Computed values

According to rev-vdW-DF2//r2SCAN+rVV10, the reaction O-H* + Mo(NMe2)4 → O-Mo(NMe2)3* + HNMe2 (Mo(NMe2)4 = tetrakis(dimethylamido)molybdenum) on amorphous HfO2 with 6.7 OH per nm² (1.19 nm² cell) (remark: not checked against measurements; one patch of a glass that a learned potential made; the path was followed in a higher electronic state) has a ΔE_r for forming the adsorbed products from the non-interacting reactants of -1.55 eV and a by-product desorption energy of 0.76 eV.
At the rev-vdW-DF2//r2SCAN+rVV10 level, the reaction Ru(tmm)(CO)3 → Ru(tmm)(CO)2* + CO* (Ru(tmm)(CO)3 = tricarbonyl(trimethylenemethane)ruthenium) at a full inhibitor layer of (dimethylamino)dimethyl(octyl)silane (bound by SiMe2(nOct)(NMe2) → SiC12H28N* + ½ H2; 1.9 per nm²), less one molecule per cell, on bare ruthenium(0001) (in-plane cell area 1.57 nm²) (remark: not checked against measurements; the reference layer relaxed to a lower form) shows a ΔE_r for forming the adsorbed products from the non-interacting reactants of -2.94 eV.
At the HSE06-D3(BJ)//r2SCAN+rVV10 level, the reaction O-H* + Ru(EtCp)(dmpd) → O-Ru(dmpd)* + EtCpH (Ru(EtCp)(dmpd) = (2,4-dimethylpentadienyl)(ethylcyclopentadienyl)ruthenium) on model native oxide of Mo: a-MoO₃, 4.1 OH nm⁻² (in-plane cell area 1.46 nm²) (remark: not checked against measurements; one patch of a glass that a learned potential made) shows a ΔE_r for forming the adsorbed products from the non-interacting reactants of -0.76 eV, an energy of the separated products relative to the separated reactants of 0.38 eV and a by-product desorption energy of 1.14 eV.
At the optB88-vdW//r2SCAN+rVV10 level, the reaction GaCl3 → GaCl2* + Cl* at a full inhibitor layer of butanethiol (bound by BuSH → C4H9S* + ½ H2; 5.6 per nm²), less one molecule per cell, on bare TiN(100) (1.78 nm² cell) (remark: not checked against measurements; other bonds change too; the reference layer relaxed to a lower form) shows a ΔE_r for forming the adsorbed products from the non-interacting reactants of -1.69 eV.
According to HSE06-D3(BJ)//r2SCAN+rVV10, the reaction O-H* + MoF6 → O-MoF5* + HF (with that O pulled off the surface in the product's settled form) on (0001)-oriented wurtzite ZnO with a hydroxyl-terminated surface carrying 5.6 bridged OH groups/nm² (in-plane cell area 1.08 nm²) (remark: not checked against measurements; the polar slab has an unscreened field) has a ΔE_r for forming the adsorbed products from the non-interacting reactants of -2.82 eV, an energy of the separated products relative to the separated reactants of -2.31 eV, a ΔE_r for non-interacting reactants going to non-interacting products, with the surface annealed of -2.66 eV and a by-product desorption energy of 0.51 eV.
At the rev-vdW-DF2//r2SCAN+rVV10 level, the reaction RuO4 → RuO3* + O* at a full inhibitor layer of butyltrihydroxysilane (bound by Si(nBu)(OH)3 → SiC4H11O3* + ½ H2; 5.4 per nm²) on bare Cu(111) (1.48 nm² cell) (remark: not checked against measurements; the inhibitors move aside, over an unknown barrier; the reference layer relaxed to a lower form) shows a ΔE_r for forming the adsorbed products from the non-interacting reactants of 2.66 eV.
At the optB88-vdW//r2SCAN+rVV10 level, the reaction Ru(PhEt)* + H2 → RuH(PhEt)* + H* (with that H on an atom that held the fragment) on amorphous WO3 with 4.1 OH per nm² (a model of tungsten's native oxide), carrying the product of Ru(PhEt)(Et-chd) → Ru(PhEt)* + Et-chd (in-plane cell area 1.46 nm²) (remark: not checked against measurements; its electronic state is in doubt; one patch of a glass that a learned potential made; the precursor's own reaction is doubtful) shows a ΔE_r for forming the adsorbed products from the non-interacting reactants of -0.19 eV.
At the optB88-vdW//r2SCAN+rVV10 level, the reaction O-[C10H23Si]* + Hf(NMe2)4 → O-Hf(NMe2)3* + [C10H23Si]NMe2 (Hf(NMe2)4 = tetrakis(dimethylamido)hafnium) at a full inhibitor layer of (dimethylamino)dimethyl(octyl)silane (bound by SiMe2(nOct)(NMe2) + H* → SiC10H23* + C2H7N; 2.8 per nm²), less one molecule per cell, on OH-terminated amorphous SiO₂ (4.1 OH nm⁻²) (in-plane cell area 1.45 nm²) (remark: not checked against measurements; one patch of a glass that a learned potential made; other bonds change too; the reference layer relaxed to a lower form; the slab has a lower form) shows a ΔE_r for forming the adsorbed products from the non-interacting reactants of -0.50 eV.